First-principles data

Ga2AlP2As [Cm, No. 8] / PBEsol / minimum distance between any two atoms 2.357 angstrom